Calculated properties

transition-state theory on r2SCAN+rVV10 gives pentakis(dimethylamido)tantalum adsorbed on a full inhibitor layer of acetylacetone (enol) (bound by Hacac → C5H7O2* + ½ H2; 2.5 per nm²), less one molecule per cell, on pristine Ru(0001) (lateral cell area: 1.57 nm²) (remark: not checked against measurements; with estimated vibrations) a Arrhenius activation energy of molecular desorption (250 °C) of 1.06 eV, a log10 of the prefactor of molecular desorption in s⁻¹ (250 °C) of 19.6, a log10 of the rate constant of molecular desorption in s⁻¹ (150 °C) of 7.0, a log10 of the rate constant of molecular desorption in s⁻¹ (250 °C) of 9.5 and a log10 of the rate constant of molecular desorption in s⁻¹ (350 °C) of 11.1.

unimolecular rate theory on r2SCAN-D4//PBE0-D3(BJ) gives gaseous CH3NC(CH3)NCH2 (10 Pa in 100 Pa of N2) (remark: the same calculation in ωB97M-V missed its lab check on main-group rates; faster routes may be missing) a log10 of an upper bound on the total one-step unimolecular decomposition rate in s⁻¹ (100 °C) of -20.9, a log10 of an upper bound on the total one-step unimolecular decomposition rate in s⁻¹ (200 °C) of -12.4, a log10 of an upper bound on the total one-step unimolecular decomposition rate in s⁻¹ (300 °C) of -6.8, a log10 of an upper bound on the total one-step unimolecular decomposition rate in s⁻¹ (400 °C) of -2.9 and a temperature at which an upper bound on the total one-step unimolecular decomposition rate reaches 0.01 s⁻¹ of 430 °C.

HSE06 on r2SCAN geometries gives the N vacancy at the intrinsic stacking fault on (111) in BN (space group F-43m) (defect charge of +1) (remark: not checked against measurements) a segregation energy (on the site nearest the fault plane, negative if bound, from the side of the polar fault on which the guest's energy is lower) of 0.231 eV and a segregation energy (on the lowest site near the fault, negative if bound, from the side of the polar fault on which the guest's energy is lower) of 0.036 eV.

LAK on r2SCAN geometries predicts that an O atom (bonded to 1 In, 1 Ga and 1 Zn; 3.21 Å from the defect) at an O vacancy holding one H (charge +1; as H on metal; the missing O was bonded to 2 Ga and 1 Zn; nearest metals Ga at 1.8 Å, Zn at 1.8 Å, Ga at 2.9 Å, Zn at 3.8 Å and Ga at 3.9 Å) in amorphous InGaZnO4 (remark: such values missed their lab check; a learned potential made the glass) has a quadrupole coupling C_Q of ¹⁷O of 4.56 MHz.

HISS gives a single F-for-O substitution in an amorphous oxide with cation composition In:Ga:Zn = 2:2:1 (host O site (original neighbors: Ga 1.83 Å, Zn 1.99 Å, In 2.18 Å), Fermi level: CBM, references: 1/2 F2, 1/2 O2) (remark: a learned potential made the glass; not checked against measurements; one site in one model) a formation energy (charge +1) of -0.94 eV and a formation energy (charge -1) of 0.50 eV.

transition-state theory on optB88-vdW//r2SCAN+rVV10 predicts that bis(ethylcyclopentadienyl)ruthenium adsorbed on a full inhibitor layer of aniline (bound by aniline + OH* → C6H6N* + H2O; 2.3 per nm²), less one molecule per cell, on hydroxylated m-ZrO2(-111) with 4.5 bridging OH/nm² (lateral cell area: 1.33 nm²) (remark: not checked against measurements; with estimated vibrations) has a Arrhenius activation energy of molecular desorption (250 °C) of 1.35 eV, a log10 of the rate constant of molecular desorption in s⁻¹ (150 °C) of 2.1, a log10 of the rate constant of molecular desorption in s⁻¹ (250 °C) of 5.2 and a log10 of the rate constant of molecular desorption in s⁻¹ (350 °C) of 7.3.

PBEsol on r2SCAN geometries gives one impact of a neutral 25 eV He atom on pristine W(100) (incident along the normal, on a line that passes 1.18 Å from W at the top and 1.37 Å from W 1.5 Å below the top, slab at 0 K, at the moment of the greatest force on the projectile) (remark: not checked against measurements; one trajectory, not a mean) a potential energy (relative to the slab at rest and the projectile far away) of 19.56 eV.

optB88-vdW//r2SCAN+rVV10 predicts that the reaction SiMe2Cl2 → SiMe2Cl* + Cl* (SiMe2Cl2 = dichlorodimethylsilane) on OH-terminated amorphous Al2O3 (7.2 OH nm⁻²) (lateral cell area: 1.11 nm²) (remark: r2SCAN+rVV10 missed its lab check on barriers; a lower path may exist; one patch of a glass that a learned potential made; the slab has a lower form) has an activation barrier (from the adsorbed state) of 1.22 eV and a transition-state energy (relative to the separated reactants) of 0.23 eV.

PBEsol + Landauer transport predicts that Ti solutes at the symmetric Σ11 (113)[1-10] tilt boundary in fcc Cu (replacing Cu, 4.72 solute atoms per nm²) (remark: the same calculation in r2SCAN missed its lab check on pure metals' clean boundaries; may not be converged) has a specific resistance added to the clean boundary's of 0.691 fΩ m², a specific resistance of 0.756 fΩ m², a mean electron reflection probability of 46.2 % and a Landauer conductance per area of 0.6114 ×10¹⁵ S/m².

DD-r2SCAN gives a Co atom occupying a Si lattice site (Co_Si) in sinoite (Si2N2O) (ground-state configuration in each charge state) (remark: the supercell may bias an open shell's anisotropy; not checked against measurements) a slope of the formation energy with tensile biaxial strain in the (001) plane (charge -1, Fermi level at the valence band top) of -171 meV/% and a slope of the formation energy with tensile strain under uniaxial stress along [100] (charge -1, Fermi level at the valence band top) of -101 meV/%.

PBE0-D3(BJ)//ωB97X-D3(BJ) gives the gas-phase dissociative electron attachment e⁻ + Hf(NMe2)3(NEtMe) → Hf(NMe2)3 + NEtMe⁻ (remark: not checked against measurements) a thermochemical threshold energy at 0 K of 3.46 eV.

RPBE on rescaled rev-vdW-DF2 geometries predicts that a single Hf_Mo defect on a site 4.0 Å under the stepped (321) surface of Mo (remark: the same calculation in rev-vdW-DF2 missed its lab check on pure metals) has a substitution energy (Hf taken from solid Hf, Mo returned to solid Mo) of -0.37 eV.

RPBE predicts that a near-interface Ga dangling bond backed by three As, HfO2 on GaAs(110) (1.0 Å into the GaAs from interface 2, the lower (110) face of GaAs against HfO2, total charge 0, reaction: Ga• + H2 → Ga-H + H) (remark: one path at one site in one model; the released atom ends up bonded, not free; not checked against measurements) has a forward barrier of 0.52 eV, a reverse barrier of 0.29 eV and a reaction energy (final less initial state) of 0.23 eV.

rev-vdW-DF2 predicts that the elementary step CH2NH2* → CHNH2* + H* at the Ni/Si-terminated (111) surface of NiSi (remark: not checked against measurements) has a reaction energy (each species adsorbed separately) of -0.14 eV.

CCSD(T)//PBE0-D3(BJ) gives the gas-phase reaction ZrCp2Cl2 + HF → ZrCpFCl2 + CpH (remark: not checked against measurements; the barrier from the reactants' complex may be much higher) an activation enthalpy at 298 K (one step, from separated reactants) of 101.5 kJ/mol.

DFT (r2SCAN) predicts that an O atom (bonded to 2 In and 2 Zn; 3.39 Å from the defect) at an O vacancy (charge 0; the missing O was bonded to 1 In, 2 Ga and 1 Zn; nearest metals Ga at 1.5 Å, In at 1.9 Å, Zn at 2.0 Å, Ga at 2.4 Å and In at 3.2 Å) in amorphous multicomponent oxide with In, Ga and Zn cations in a mole ratio of 2:1:3 (remark: not checked against measurements; a learned potential made the glass; with the core hole its sign may differ) has an initial-state O 1s binding-energy shift (relative to its element's mean in the defect-free film) of 0.05 eV and an initial-state O 1s binding-energy shift (relative to the same atom without the defect) of -0.02 eV.

ωB97M-V//ωB97X-D3(BJ) predicts that the gas-phase dissociation GaMe(O2CH)⁺ → Ga(O2CH) + CH3⁺ (remark: not checked against measurements) has a dissociation energy at 0 K of 4.08 eV.

B2GP-PLYP-D3(BJ)//ωB97X-D3(BJ) gives the gas-phase dissociative ionization e⁻ + WF2Cl2 → WFCl2 + F⁺ + 2 e⁻ (remark: not checked against measurements) a thermochemical threshold energy at 0 K of 22.40 eV.

ωB97M(2) with measured sublimation enthalpies and rev-vdW-DF2's formation energy of the solid predicts that the reaction TiCpCl3(g) + 5 AlH3(N(CH3)3)(g) → Al3Ti(s) + AlCp(g) + AlCl3(g) + 5 N(CH3)3(g) + 15/2 H2(g) (remark: the same calculation in ωB97M-V missed its lab check) has a reaction enthalpy at 298 K of 1.21 eV.

scalar-relativistic MP2 predicts that the phosphorus–molybdenum neutral-atom pair in isolation (zero of energy at infinitely separated atoms, lowest electronic state obtained) (remark: not checked against measurements) has an interaction energy (0.5 Å apart) of 1188.8 eV, an interaction energy (0.6 Å apart) of 678.5 eV, an interaction energy (0.7 Å apart) of 419.0 eV, an interaction energy (0.8 Å apart) of 268.0 eV, an interaction energy (0.9 Å apart) of 171.4 eV and an interaction energy (1 Å apart) of 108.0 eV.

HSE06 on r2SCAN geometries predicts that an In atom (neighbours O at 2.09, 2.11, 2.16, 2.18 and 2.27 Å; nearest metal Ga at 2.97 Å; 3.97 Å from the defect) at an O vacancy holding one H (charge 0; as H on metal; the missing O was bonded to 1 In, 1 Ga and 1 Zn; nearest metals In at 2.0 Å, Zn at 2.1 Å, Ga at 2.5 Å, Ga at 3.2 Å and Zn at 3.5 Å) in amorphous multicomponent oxide with In, Ga and Zn cations in a mole ratio of 1:2:1 (remark: not checked against measurements; a learned potential made the glass; this method's Ga and In couplings were 30 to 70% too small in two measured radicals; the isotropic part lacks core polarization; this form is never the stable one in HSE06) has an isotropic ¹¹⁵In hyperfine coupling of -41.7 MHz, a principal ¹¹⁵In hyperfine value (smallest in size) of -39.6 MHz, a principal ¹¹⁵In hyperfine value (middle in size) of -41.0 MHz and a principal ¹¹⁵In hyperfine value (largest in size) of -44.4 MHz.

DFT (r2SCAN) predicts that an O atom (neighbours Zn at 1.96 Å (which has 4 O), Zn at 1.98 Å (4 O), In at 2.16 Å (5 O), In at 2.28 Å (6 O)) in amorphous multicomponent oxide with In, Ga and Zn cations in a mole ratio of 5:1:3 (sample 3, generated by quenching, no defect introduced) (remark: not checked against measurements; a learned potential made the glass) has an initial-state O 1s binding-energy shift (relative to its element's mean in the defect-free film) of 0.37 eV.

DFT (PBEsol) predicts that CaSnO3 crystallized in a perovskite lattice (space group 62 (Pnma), zero applied stress, pseudo-cubic basis with c ≥ b ≥ a) has a lattice constant a of 3.944 Å, a lattice constant b of 3.957 Å, a lattice constant c of 3.957 Å and a volume per formula unit of 61.72 Å³.

PW6B95-D3(BJ)//ωB97X-D3(BJ) gives the gas-phase ligand exchange Ru(C2H5)Cp(CO)2 + SiH2Cl2 → RuHCp(CO)2 + SiHCl2CH2CH3 (remark: not checked against measurements; part of the path wasn't followed, so the barrier may be higher) an activation enthalpy at 298 K (from separated reactants, singlet path) of 162.6 kJ/mol.